{"formula": "low-cristobalite SiO2(101) (single-silanol coverage: 4.9 nm⁻²)", "case": "band of the Si-O stretch of OH bonded to Si (one mode per cell) at the reacting site after the step Hf-O-H* + Hf(NMe2)4 → Hf-O-Hf(NMe2)3* + HNMe2 (earlier: HfCl4 binds at O-H and loses Cl as HCl, then H2O replaces the grafted group's Cl with OH, releasing HCl (three times)), lateral cell size 1.6 nm²", "xc": "r2SCAN+rVV10", "remark": "such values missed their lab check in r2SCAN+rVV10; the product may have lower forms", "harmonic frequency ω [cm-1]": 995, "vibrational wavenumber in the harmonic approximation with hydrogen exchanged for deuterium [cm-1]": 988}